DFT results

formula, symmetry, case, functional, remark, result
reaction Rh(acac)(cod)* → Rh(CH3C(O)CHC(CH2)O)(cod)* + H* on Rh(111) precovered with 1.3 acac per nm², -, "1.57 nm² cell, acac: acetylacetonate, cod: 1,5-cyclooctadiene", harmonic transition-state theory on RPBE//rev-vdW-DF2, "any barrier to entering the layer is left out; may be too fast, as any rise to the separated fragments isn't counted", "log10(reaction probability per collision from the gas) at 300 °C, site blocking by the layer ignored -24.5"
MoSi2 (moly disilicide), -, "[1-11] step on the (110) surface, C11b structure, unreconstructed, one layer high, from the vicinal (3 2 -1) surface with terraces 9.8 Å wide, lowest-energy edge termination in PBEsol at midway chemical potentials, whose least coordinated atom is Si with 5 neighbours, stoichiometric", RPBE on rescaled PBEsol geometries, such dipoles came out smaller than the few measured ones, dipole moment per step-edge period μ_step (positive for a work function decrease) -0.188 D
MeOH adsorbed on bare hexagonal La2O3(0001), -, "coverage 0.83 per nm², reacted: split into CH3O (on La) and H (on La and O), 1 O-H bond opened", rev-vdW-DF2//r2SCAN+rVV10, other products may be lower, "reaction energy for chemisorption from the gas, with reaction at the surface (negative = exothermic) -0.75 eV"
clean molybdenum (110) surface, -, "full inhibitor layer of aniline (bound by aniline → C6H6N* + ½ H2), 2.6 molecules per nm² in a 1.54 nm² surface cell", optB88-vdW//r2SCAN+rVV10, r2SCAN+rVV10 missed its lab check on layers' densities and losses, mean reaction energy per molecule -2.57 eV; ΔE_rxn for re-adsorbing the most weakly bound molecule -2.32 eV
Ni_Al antisite 2.1 Å below the Al/Ni-terminated NiAl(110) surface, -, -, RPBE on rescaled rev-vdW-DF2 geometries, the same calculation in rev-vdW-DF2 missed its lab check on pure metals, "energy of substituting an atom from ferromagnetic solid nickel for aluminum, with the removed atom going to solid aluminum 1.12 eV; seg. energy (ref. like site at depth 4.2 Å, negative favors this site) 0.07 eV"
non-crystalline In–Ga–Zn oxide with [In]:[Ga]:[Zn] = 2:1:2, -, "In atom (neighbours O at 2.07, 2.15, 2.21, 2.23, 2.23 and 2.25 Å; nearest metal Zn at 3.02 Å; 4.19 Å from the defect) at interstitial H (charge 0; as H on metal; nearest metals Zn at 1.7 Å, Zn at 2.8 Å, Ga at 2.9 Å, In at 3.2 Å and In at 3.3 Å)", LAK on r2SCAN geometries, a learned potential made the glass; the structure isn't a minimum in HSE06; this form is never the stable one in HSE06, s-orbital spin population in the atom's PAW sphere -0.001 electrons; p-electron spin moment of the atom within its PAW sphere 0.001 electrons; d component of the site-projected spin magnetisation (PAW sphere) 0.001 electrons
"CH3F on (1×1)-H/Ru(0001), H at fcc sites", -, 0.99 intact molecules per nm², vdW-DF2, not checked against measurements, E_ads (negative for stable adsorption) -0.19 eV
gas-phase dissociation i-Si4H10 → Si(SiH3)3 + H, -, -, PBE0-D3(BJ)//ωB97X-D3(BJ), not checked against measurements, bond dissociation energy (BDE) at 0 K 3.39 eV
product complex of the gas-phase ligand exchange Cu(iPr-amd) + Zn(C2H5)2 → Cu(C2H5) + Zn(iPr-amd)(C2H5), -, "singlet; iPr-amd: N,N'-diisopropylacetamidinate", PW6B95-D3(BJ)//ωB97X-D3(BJ), not checked against measurements, 298 K enthalpy referenced to the isolated reactants -183.0 kJ mol⁻¹
amorphous Al2O3 with 7.2 OH/nm², -, "reaction O-H* + MoCl5 → O-MoCl4* + HCl at a full inhibitor layer of methanethiol (bound by MeSH + OH* → CH3S* + H2O; 4.5 per nm²), less one molecule per cell,, 1.11 nm² supercell", r2SCAN+rVV10, not checked against measurements; one patch of a glass that a learned potential made; the slab has a lower form, reaction energy from the separated reactants to the separated products -0.40 eV
the gas-phase reaction Bi(OtBu)3 → Bi(OtBu)2 + OtBu, -, -, ωB97M-V//PBE0-D3(BJ), not checked against measurements, bond-breaking enthalpy at 298 K 273.0 kJ mol⁻¹; Gibbs energy change on reaction at 298 K and 1 bar 213 kJ mol⁻¹; Gibbs energy change on reaction at 500 K and 1 bar 169 kJ mol⁻¹; Gibbs energy change on reaction at 700 K and 1 bar 126 kJ mol⁻¹
a single Ru adatom on one layer of pseudomorphic Mo on Ta(110), -, -, RPBE, not checked against measurements; the added element's arrangement is assumed, hopping barrier along the easiest diffusion direction 0.678 eV; exchange diffusion barrier with a surface atom 1.100 eV
non-defect Si-O bond near the interface of a-InGaZnO4 covered by a-SiO2, -, "0.4 Å into the amorphous InGaZnO4 from interface 1, total charge 0, reaction: Si-O + H2 → Si-H + H-O", r2SCAN + transition-state theory with a kT/h prefactor, one path at one site in one model; not checked against measurements, "log10 of the forward rate constant (s⁻¹) from the ZPE-corrected barrier at 125 °C -8.9; log10 of the forward rate constant (s⁻¹) from the ZPE-corrected barrier at 400 °C 0.2; log10(k_reverse [s⁻¹]) at 125 °C, incl. ZPE -8.5; log10(k_reverse [s⁻¹]) at 400 °C, incl. ZPE 0.5"
pair of neutral Ba and W atoms in vacuum, -, best candidate found for the electronic ground state, scalar-relativistic r2SCAN, -, E(HOMO) at a distance of 1.5 Å -4.00 eV; E(HOMO) at a distance of 1.6 Å -3.81 eV; E(HOMO) at a distance of 1.8 Å -3.58 eV; E(HOMO) at a distance of 2 Å -3.23 eV; E(HOMO) at a distance of 2.2 Å -3.29 eV; E(HOMO) at a distance of 2.4 Å -3.01 eV
a-In2O3, -, "In atom (bonded to 5 O; to 6 O without the defect; 2.65 Å from the defect) at an O vacancy holding one H (charge +1; as H on metal; the missing O was bonded to 3 In; nearest metals In at 2.3 Å, In at 2.7 Å, In at 2.8 Å, In at 2.8 Å and In at 3.6 Å)", DFT (r2SCAN), "such values missed their lab check, which had only other elements; a learned potential made the glass", C_Q(¹¹⁵In) 298 MHz; EFG asymmetry parameter η 0.44
reaction Al(C2H5)(acac)* → Al(acac)* + C2H5* on Al/Co-terminated CoAl(110), -, acac: acetylacetonate, rev-vdW-DF2, -, "aluminum-carbon distance in the activated complex (bond being broken) 3.24 angstrom; imaginary frequency of the transition state (magnitude, rigid slab) 105 cm-1; net adsorbate charge at the transition state from Bader analysis 0.47 e; zero-point energy contribution to the forward activation barrier -0.02 eV"
OH adsorbed on the W(110) surface, -, -, rev-vdW-DF2, this method missed its lab check, formation energy with H2O(g) and H2(g) as reference states -1.31 eV
acid hydrolysis of the Al–O bond in the Al2O3 cluster model Al(OH)F(H2O)-OAl(OH)2(H2O) by aqueous H3O⁺, -, "1 M etchant, +3 explicit H2O, hydrolytic cleavage", r2SCAN-D4/SMD//B3LYP-D4, "this method missed its lab check; includes the metal's uptake of water; the metal may hold too few waters; forms with a further bridge, which can be much lower, were left out", "reactant-complex free energy at 25 °C, referenced to the free reactants -63.0 kJ mol⁻¹; G(TS) − ΣG(isolated reactants) for Al–O bond cleavage at 25 °C -8.4 kJ mol⁻¹; G(product complex) − G(separated reactants) at 25 °C -22.1 kJ mol⁻¹"
"Si(100)-(2×1) slab fully Cl-capped at the dimers, one Cl per dimer atom", -, "etch step (*Si)2(*SiCl)GeCl → the surface without it + GeCl2(g) (GeCl2 leaving, with its neighbour's Cl; Ge in place of the reacting Si atom), 1.18 nm² surface cell", RPBE//r2SCAN+rVV10, r2SCAN+rVV10 missed its lab check on barriers; a spin crossing wasn't calculated; for the first to leave a perfect terrace; the products lie above the transition state; the saddle covers only part of the step, energy barrier 3.50 eV
a vacancy of W in amorphous W4N, -, mean over sites, PBEsol on r2SCAN geometries, not checked against measurements; a learned potential made the glass; sites were chosen for an easy hop of the host's atom, vacancy formation energy with μ_W = E_bulk(W) 2.52 eV
gaseous WCl4, -, name: tungsten tetrachloride, CCSD(T)//ωB97X-D3(BJ), not checked against measurements, vertical ionization energy 8.32 eV; adiabatic IP 8.13 eV; vertical electron affinity 1.57 eV; EA (adiabatic) 2.26 eV; VDE (anion) 2.85 eV
Cu (copper), Fm-3m, "pair of substitutional Cl and F atoms on the Cu sublattice, 108-site supercell, 4.86 Å apart, on lattice sites 4.37 Å apart, sharing no host neighbours", DFT (r2SCAN), this method missed its lab check on indium's pairs in Cu and Ag, binding energy of the complex (positive if association is favoured) -0.007 eV
non-crystalline InGaZnO4 formed by cooling at 3 kelvin per picosecond, -, "O atom (bonded to 1 In and 1 Ga at 1.78 to 2.04 Å), non-defective cell, melt-quench realization 8", DFT (r2SCAN), such values missed their lab check; a learned potential made the glass, nuclear quadrupole coupling constant C_Q of ¹⁷O -4.27 MHz; EFG asymmetry parameter η 0.89
α-cristobalite SiO2(101) with 4.9 single silanols per nm², -, "reaction O-H* + P(NMe2)3 → O-P(NMe2)2* + HNMe2 (first ligand exchange), 1.63 nm² cell", r2SCAN+rVV10, this method missed its lab check on barriers, "activation barrier relative to the adsorbed state 1.09 eV; apparent barrier referenced to separated reactants 0.09 eV; reverse barrier from an intermediate 1.31 eV; maximum uphill energy along the full pathway through desorption, from any state to any later one 1.09 eV"
N on O's site in amorphous Ga-Zn oxide (Ga:Zn = 2:1), -, "at an O site originally bonded to Ga at 1.85 Å, Ga at 2.03 Å, Zn at 2.12 Å, Zn at 2.15 Å", hybrid DFT (HSE06), "a learned potential made the glass; not checked against measurements, and a related check on crystals missed; a single hole may be bound too weakly; one site in one model", (0/-1) acceptor level below the conduction band 1.48 eV; (0/-1) acceptor level above the valence band 1.35 eV
elementary step cyclo[CCHCHCHCHCH]* + O* -> cyclo[CCCHCHCHCH]* + OH* on the Ir(211) surface, -, -, harmonic transition-state theory on r2SCAN+rVV10//rev-vdW-DF2, the same calculation in rev-vdW-DF2 missed its lab check on barriers, "log10(kf/s⁻¹) at 200 °C, per site at unit coverages -5.3; log10(kf/s⁻¹) at 300 °C, per site at unit coverages -2.1; log10(kf/s⁻¹) at 400 °C, per site at unit coverages 0.2; log10 of the backward rate constant in site⁻¹ s⁻¹ at 300 °C and unit coverages 0.9"
the reaction Ti(NH2)I* → Ti(NH)I* + H* on N/Ti-terminated TiN(100), -, -, harmonic transition-state theory on RPBE//rev-vdW-DF2, "the barrier may be too low, as DFT didn't follow the whole path", "log10(k1/s⁻¹), forward step, T = 200 °C 5.5; log10(k1/s⁻¹), forward step, T = 300 °C 6.8; log10(k1/s⁻¹), forward step, T = 400 °C 7.7; log10 of the backward rate constant in site⁻¹ s⁻¹ at 300 °C and unit coverages 10.0"
titanium substituted for nickel at the (110) twin boundary in MnP-structured NiSi, -, one solute per 0.68 nm² of boundary area, RPBE, not checked against measurements, "minimum segregation energy over all sites, relative to a substitutional site in bulk NiSi (negative if bound) -0.66 eV"
Cl⁻ production by DEA to gas-phase CoCl2(OH2) with CoCl(OH2) as the neutral fragment, -, -, r2SCAN-D4//ωB97X-D3(BJ), not checked against measurements, thermochemical threshold at 0 K 0.21 eV
rutile TiO2, P42/mnm, "Al on Ti's site next to a vacancy of O, charge +2, spin 1/2, about C1 symmetry, nucleus: O with 3 Ti at 1.89 to 2.01 Å, 2.8 Å from the atom with the most spin, mean of 2 alike", r2SCAN on HSE06 geometries, -, ¹⁷O NQCC 1.42 MHz; integrated spin magnetization in the atom's Voronoi volume 0.023 electrons
chlorinated m-HfO2(-111) with 9.2 Cl/nm², -, "reaction Hf* + 4 Cl* + 4 HBr(g) → Hf vacancy + HfBr4(g) + 4 HCl(g) at a top Hf atom (originally bonded to 4 O and 3 Cl), 1.31 nm² surface cell", rev-vdW-DF2//r2SCAN+rVV10, r2SCAN+rVV10 missed its lab check on which materials etch; includes the strain of a crowded layer; may include a rearrangement of the surface, "overall reaction energy, normalised to the number of atoms removed 0.82 eV"
InSb (indium(III) antimonide), F-43m, "In-site Sc at the (111) ISF, defect charge of 0", HSE06 on r2SCAN geometries (VASP), not checked against measurements, "E_seg at the site nearest the fault plane, negative for binding -0.062 eV"